{"compound": "Sn2Ge3Se5", "space_group": "#71", "system": "+3% (001) biaxial strain", "method": "DFT (PBEsol)", "strain energy [meV/atom]": 14.92, "direction-averaged in-plane stress σip (positive for tension) [GPa]": 3.335}
{"compound": "HfZrVS6", "space_group": "P3m1", "system": "+2.25% shear strain between [11-20] and [1-100]", "method": "MACE-MPA-0+D3(BJ) (machine-learned potential)", "strain energy [meV/atom]": 0.787, "shear stress τ [GPa]": 1.150}
{"compound": "ScY3O6", "space_group": "#148", "system": "uniaxial [0001] strain of +3%", "method": "MACE-MPA-0 (machine-learned potential)", "strain energy [meV/atom]": 4.917, "uniaxial stress σ (positive in tension) [GPa]": 3.727}
{"compound": "yttrium orthovanadate", "space_group": "#141", "system": "under biaxial strain of +2% in the (100) plane, other dimensions fixed", "method": "DFT (PBEsol)", "remark": "doubtful: two programs disagree under PBEsol", "strain energy [meV/atom]": 10.74}